Simulation summary

NaLaRuH6 [F-43m] by HSE06 hybrid DFT (remark: doubtful: it includes the strain energy of another functional's geometry) -> E_f -0.63 eV atom⁻¹
cubic MgNi3S4 [P-43m], [001]–[110] shear strain: +4.5% by GGA-PBEsol -> lowest q = 0 optical phonon frequency ν_opt (minus sign if imaginary) 96.51 cm⁻¹
orthorhombic ordered Hf0.5Zr0.5O2 [Pmn2_1], +3% strain along [100], no Poisson relaxation by DD-r2SCANH -> theoretical Eg (direct) 5.410 eV
Ba4Pd4Te3Se [Imm2], +3% biaxial strain in the (010) plane by PET-OMat-S (machine-learned potential) -> V/N 30.1 A^3/atom
Ga3Al4As7 [R3m] by GGA-PBEsol -> lowest q = 0 optical phonon frequency ν_opt (minus sign if imaginary) 35.17 cm⁻¹
Ca6Se4S [C2] by GGA-PBEsol -> Voigt–Reuss–Hill shear modulus 30.64 GPa, Hill Young's modulus EH 75.10 GPa, maximum phonon frequency at Γ (simulation cell) 247.1 cm⁻¹, mixing energy relative to Ca6S5 and Ca6Se5 in the C2/m structure 4.462 meV per atom, Poisson's ratio (Hill) 0.226, longitudinal wave velocity of the polycrystalline aggregate 5.082 km s⁻¹
tetragonal ordered CsAl0.5Ga0.5F4 [I4/mmm] by r2SCAN meta-GGA -> V/N 15.6 A^3/atom
Sn9Si [R3m], +2% biaxial strain in the (0001) plane by r2SCAN meta-GGA (remark: without LO-TO splitting) -> highest Γ-point phonon frequency 319 cm⁻¹
BaYAgSSe2 [Cmcm] by PET-MAD-S 1.6+D3(BJ) (machine-learned potential) -> Voigt–Reuss–Hill shear modulus 29.40 GPa, Hill Young's modulus EH 74.07 GPa, Poisson's ratio (Hill) 0.260, longitudinal wave velocity of the polycrystalline aggregate 3.997 km s⁻¹, transverse sound velocity vt of the polycrystalline aggregate 2.277 km s⁻¹, elastic Debye temperature θD 255.7 K
tetragonal LaPtAl3 [I4mm] by HSE06 hybrid DFT -> elastic tensor component C33 163.7 GPa, elastic tensor component C44 52.24 GPa, Poisson's ratio (Hill) 0.282, longitudinal wave velocity of the polycrystalline aggregate 4.923 km s⁻¹, transverse sound velocity vt of the polycrystalline aggregate 2.714 km s⁻¹, elastic Debye temperature θD 329.7 K
tetragonal ordered ZnS0.5Se0.5 [I-42d], +1% biaxial strain in (110), no Poisson relaxation by DFT-LDA -> theoretical Eg (direct) 1.290 eV
fcc Ir [Fm-3m], -2.25% uniaxial strain along [111] by GGA-PBEsol -> theoretical energy band gap 0.00 eV; vs measured: unstrained Ir (fcc, Fm-3m): band gap = 0 eV (a metal, no gap)
cubic Sr2FeTaO6 [Fm-3m] by GGA-PBEsol (remark: not the ground state) -> lowest q = 0 optical phonon frequency ν_opt (minus sign if imaginary) -130.8 cm⁻¹
monoclinic ordered SrBr0.75Cl1.25 [Pm] by GGA-PBEsol -> effective mass of electrons 0.37 m0
triclinic AgMnInS3 [P1], biaxial ε∥ = +2%, (001) plane by GW (G₀W₀@r2SCAN) -> theoretical energy band gap 1.49 eV
CuInTe2 [I-42d], +3.6% shear strain between [110] and [001] by r2SCAN meta-GGA -> lowest q = 0 optical phonon frequency ν_opt (minus sign if imaginary) 51.19 cm⁻¹